Task: estimate the RPBE ΔSCF on r²SCAN+rVV10 geometries result for a surface W atom (bonded to 10 W, and to O and Mo of the adsorbate; 0.1 Å above the adsorbate-free surface's top heavy atom) beside the adsorbed product of the step MoO2Cl2 → MoOCl2* + O* on adsorbate-free W(110) (adsorbed at an areal density of 0.88/nm²) (remark: its lab check passed, but had no case like this; the product may have lower forms).
Answer: BE(W 4f7/2) relative to the Fermi edge with single-line experimental calibration 31.31 eV and W 4f7/2 binding energy shift relative to the substrate peak -0.08 eV